Computed values

MnTa2Mg (P4/nmm, tetragonal) by r2SCAN -> energy relative to the most stable decomposition products 33 meV atom⁻¹, E_coh per atom 5.25 eV per atom
GaRh4NiFe6 (Pmmm, orthorhombic), double counting: fixed, bands: r2scan, kelvin: 600 by r²SCAN+DMFT at 600 K with a fixed double counting -> magnetic-ion contribution to the states at the poorer edge of the DMFT gap (0 if there is no gap or a wide band sets it) 0.00 %